First-principles data

Crystal  Space group  System  Theory  Remark  Result
amorphous InGaZnO4 with 6.9 OH per nm²  -  band of the Zn-O stretch of O bonded to Ga and Zn (mixed with the Ga-O stretch of O bonded to Ga and Zn; one mode per cell) at the reacting site after the step O-H* + O-ZnEt* → (O)2Zn* + C2H6 (earlier: ZnEt2 binds at O-H and loses Et as C2H6), 1.2 nm² cell  DFT-PBEsol  not checked against measurements; one small patch, and a learned potential made the glass; the product may have lower forms; rough, from few k-points  infrared intensity (per cell, summed over both in-plane directions) 9.0 km/mol
alpha-cristobalite SiO2 (101) surface carrying 4.9 × 10¹⁴ single silanols/cm²  -  band of the skeletal bend at C bonded to O and Ru (mixed with the skeletal bend at Ru bonded to six C and O; bend of OH bonded to Ru and Si; the 3rd highest in wavenumber of 3 such; one mode per cell) at the reacting site after the step Ru(chd)(CO)3 → Ru(chd)(CO)2* + CO (chd = 1,3-cyclohexadiene), lateral cell size 1.6 nm²  rev-vdW-DF2  such values missed their lab check in r2SCAN+rVV10; the product may have lower forms; less sure, as it couples to atoms that were held  harmonic wavenumber 429 cm-1
one Mo-for-Al substitution 2.9 Å deep in NiAl(100) with Al termination  -  -  RPBE on rescaled rev-vdW-DF2 geometries  the same calculation in rev-vdW-DF2 missed its lab check on pure metals  segregation energy (from the like site 5.7 Å deep, negative if this site is favored) -0.20 eV
4H-SiC  P63mc  Be on C's site, 4H polytype, charge +1, spin 3/2, on the quasi-cubic site of C, about C3v symmetry, nucleus: C with 4 Si at 1.87 to 1.89 Å, 3.12 Å from the atom with the most spin, mean of 6 alike  PBEsol on HSE06 geometries  this charge is never the stable one  isotropic ¹³C hyperfine coupling a 4.35 MHz; axial ¹³C hyperfine coupling b (A∥ = a + 2b) 2.33 MHz; net spin on the atom (in its Voronoi cell) 0.071 electrons
a-GaZnO (Ga:Zn = 1:2)  -  O atom (bonded to 4 Zn; 3.49 Å from the defect) at interstitial H (charge +1; as a hydroxyl; nearest metals Ga at 2.2 Å, Ga at 2.4 Å, Zn at 2.5 Å, Zn at 2.7 Å and Zn at 2.9 Å)  HSE06 on r2SCAN geometries  such values missed their lab check; a learned potential made the glass; the sign means little, as η is near 1  quadrupole coupling C_Q of ¹⁷O -1.33 MHz
pristine Mo(110)  -  ordered monolayer of the phosphonic acid C7H9O3P (R-PO(OH)2 → RPO3H* + ½ H2, R = benzyl)  BEEF-vdW on rev-vdW-DF2 geometries  this kind of calculation missed its lab check  packing density with the lowest energy per molecule (out of 3.58, 4.09 and 4.77) 4.09 molecules/nm²
β-silicon nitride  P63/m  Hf_Si–V_N, charge q = +3, host site N (CN 3, d(N–Si) = 1.73 Å)  DFT-r2SCAN  such values missed their lab check  initial-state N 1s binding-energy shift from the perfect crystal (one atom 2.3 Å from the defect's centre) 1.12 eV; initial-state N 1s binding-energy shift from the perfect crystal (mean over 2 atoms 2.4 Å from the defect's centre) 1.12 eV; initial-state N 1s binding-energy shift from the perfect crystal (mean over 2 atoms 2.7 Å from the defect's centre, the lower in value of 2 sorts there) 2.10 eV; initial-state N 1s binding-energy shift from the perfect crystal (one atom 2.7 Å from the defect's centre, the higher in value of 2 sorts there) 2.74 eV; initial-state N 1s binding-energy shift from the perfect crystal (mean over 2 atoms 3.2 Å from the defect's centre) 1.90 eV; initial-state N 1s binding-energy shift from the perfect crystal (mean over 2 atoms 3.4 Å from the defect's centre) 1.90 eV
MeCpH adsorbed on Al-terminated D023-ZrAl3(110)  -  MeCpH: 1-methylcyclopentadiene  rev-vdW-DF2  -  zero-point energy change on adsorption 0.02 eV; net Bader charge on the adsorbate -1.09 e; work function change on adsorption (one adsorbate per 1.47 nm²) 0.00 eV; highest harmonic wavenumber of the adsorbate 3101 cm-1
cubic Sc2O3  Ia-3  Mg on Sc's site next to a vacancy of O, charge -1, on the Sc site with 6 O at 2.12 Å, atom: Sc with 5 O at 2.07 to 2.17 Å, 2.1 Å from the defect  PBEsol ΔSCF on r2SCAN geometries  such values missed their lab check, which had only other elements  core-level Sc 2p binding-energy shift (relative to the same site in the perfect crystal) -1.46 eV; core-level Sc 2p binding-energy shift (relative to the mean over Sc's sites in the perfect crystal) -1.48 eV
bare θ-TaN(0001), ending in Ta  -  surface Ta atom (bonded to 3 N, and to Cl and Mo of the adsorbate; 0.1 Å above the adsorbate-free surface's top heavy atom) beside reacted MoCl5 (split into Cl2Mo (on Ta) and 3 × Cl (on Ta)), coverage 1.12 per nm²  PBEsol ΔSCF on r2SCAN+rVV10 geometries  its lab check passed, but had no case like this; the surface is metastable, as it has a lower form; its calibration, in a metal, may not carry over; other products may be lower  core-level Ta 4f7/2 binding energy (from the Fermi level, calibrated to one measured line) 22.80 eV
antipolar Pbca phase of ZrO2 with La substituted on 6.25% of the cation sites and 1.56% of the O sites vacant for charge compensation  -  in-plane lattice fixed to the polar phase's (001) plane at -2% biaxial strain, most stable orientation of this phase, one Zr30La2O63 special quasirandom structure  HSE06 on r2SCAN+rVV10 geometries  not checked against measurements  energy relative to the polar Pca21 film -26.2 meV per formula unit
fluorinated monoclinic HfO2(-111) with 18.3 × 10¹⁴ F atoms/cm²  -  one impact of a neutral 50 eV Xe atom, perpendicular incidence, target point 0.1 Å from the highest Hf, line 0.54 Å from F lying 1.8 Å above the top and 0.10 Å from Hf lying at the top, substrate at 0 K, depth zero at the host's highest atom and negative above it  r2SCAN molecular dynamics  one trajectory, not a mean  gain in potential energy (at 1.3 fs) -0.01 eV; gain in potential energy (at 8.9 fs) 0.10 eV; gain in potential energy (at 16.5 fs) 1.20 eV; gain in potential energy (at 24.3 fs) 6.17 eV; gain in potential energy (at 33.9 fs) 7.98 eV; gain in potential energy (at 44.3 fs) 15.37 eV
dimer-reconstructed Si(100)-(2×1) surface with each dimer atom capped by one Cl  -  etch step Cl(g) → Cl (on its neighbour Si), with none of the surface's bonds parted (the first reaction of Cl• near the C-Si back bond of (*Si)2(*SiCl)CCl; C in place of the reacting Si atom), lateral cell area of 1.18 nm²  RPBE//r2SCAN+rVV10  not checked against measurements; a structure isn't fully relaxed; its electronic state is in doubt; without the halogen atom's spin-orbit coupling  reaction energy (from the separated reactants to the product) -0.84 eV
rhodium (Rh)  Fm-3m  decohesion at a (111) layer of cadmium atoms substituting for rhodium, Cd areal density 4.0 nm⁻², i.e. 1 per 4 in-plane primitive cells, uncharged cell, interlayer spacing 2.19 Å at the cut  DFT-r2SCAN  r2SCAN probably overstates the clean faces' magnetism  rigid separation energy (at a rigid opening of 0.25 Å) 0.389 J/m²; rigid separation energy (at a rigid opening of 0.45 Å) 0.965 J/m²; rigid separation energy (at a rigid opening of 0.65 Å) 1.561 J/m²; rigid separation energy (at a rigid opening of 0.9 Å) 2.216 J/m²; rigid separation energy (at a rigid opening of 1.4 Å) 3.129 J/m²; rigid separation energy (at a rigid opening of 2.2 Å) 3.781 J/m²
a-GaZnO (Ga:Zn = 1:1)  -  Ga atom (bonded to 4 O; 4.00 Å from the defect) at an O vacancy with one H 2.8 Å away (charge -1; as H on metal; the missing O was bonded to 2 Ga and 1 Zn; the metals nearest to the vacant site are Ga at 1.5 Å, Zn at 1.9 Å, Ga at 2.1 Å, Zn at 3.3 Å and Ga at 3.4 Å)  DFT-r2SCAN  such values missed their lab check; a learned potential made the glass; metals trap two of the electrons  quadrupole coupling C_Q of ⁷¹Ga -10.1 MHz; field-gradient asymmetry η 0.51
TiRu  Pm-3m  Mn_Ti center  PBEsol on r2SCAN geometries  not checked against measurements; may not be converged with the cell's size  solution energy (against bulk Mn and bulk Ti) 1.76 eV